Calculated properties

bare NiSi(010), in the setting Pnma, whose b is the shortest axis, in the lower form that is left once adsorbed TaF5 is removed / r2SCAN+rVV10 (remark: the thin slab distorts) / workfunction 4.69 eV
orthorhombic Ni2Si (nickel silicide) (#62), (001) facet, outer planes as cut: Si/Ni/Ni/Si at depths of 0.0/0.6/1.3/1.9 Å, axes: 5.0 × 3.7 × 7.0 Å / r2SCAN+rVV10//rev-vdW-DF2 (remark: not checked against measurements) / workfunction 5.05 eV [lab value: Ni2Si (Pnma): work function = 4.94 eV]